Crystal & Symmetry & Case & Functional & Remark & Result \\
\hline
RhCo & P3m1 & Ni substituting for Co (site 6 of 7), 14.3% Ni & DFT (r2SCAN) & - & density of states within about 0.4 eV of the Fermi energy 1.021 states/eV per atom; spin polarisation near the Fermi level -26.76 %; M$_{tot}$ per cell 15.39 μB; maximum site-projected spin moment 2.164 μB \\
tetragonal Sc$_{4}$O$_{5}$ & I4/m & - & SOGGA11 & - & density of states within about 0.4 eV of the Fermi energy 0.310 states/eV per atom \\
tetragonal La$_{2}$FeZnC & P4/mmm & Ni incorporated on the Zn sublattice (Ni$_\text{Zn}$), 1/6 substitution & hybrid DFT (HSE06) & doubtful: the cells may be in different spin or electronic states, so their differences needn't come from the stated change & density of states within about 0.4 eV of the Fermi energy 0.526 states/eV per atom \\
Ta4CrMo5C4N6 & P3m1 & close pair & hybrid DFT (HSE06) & - & density of states within about 0.4 eV of the Fermi energy 0.113 states/eV per atom; spin polarisation near the Fermi level 15.94 %; M$_{tot}$ per cell 2.272 μB; maximum site-projected spin moment 2.413 μB \\
AgCu3Al6 & P3m1 & - & TM & - & density of states within about 0.4 eV of the Fermi energy 0.283 states/eV per atom \\
tetragonal TiAuIn$_{2}$ & P4/mmm & - & SOGGA & - & density of states within about 0.4 eV of the Fermi energy 0.555 states/eV per atom \\
hexagonal Nb$_{2}$CuZn$_{3}$ & P6$_{3}$/mmc & Li incorporated on the Zn sublattice (Li$_\text{Zn}$), 1/18 substitution & N12 & - & density of states within about 0.4 eV of the Fermi energy 0.917 states/eV per atom \\
hexagonal Zr$_{3}$Ti$_{2}$Sb$_{3}$ & P6$_{3}$/mcm & - & DFT (r2SCAN) & - & density of states within about 0.4 eV of the Fermi energy 0.840 states/eV per atom \\